Computed values

- B on Ta's site in amorphous Ta40W35Si25, mean over sites: r²SCAN (remark: not checked against measurements; a learned potential made the glass; only 1 site gave a value; sites were chosen for an easy hop of the host's atom) migration barrier into a neighboring Ta vacancy 0.75 eV